Computed values

At the r2SCAN level, AuNb₂Ta (space group P4₂/mmc) shows a width of the hyperbolic range of photon energy of 0.00 eV, a chroma C* of 0.5, a lightness L* of 84, a redness a* of 0.00, a yellowness b* of 1 and a least plasma energy over polarisations of 3.64 eV.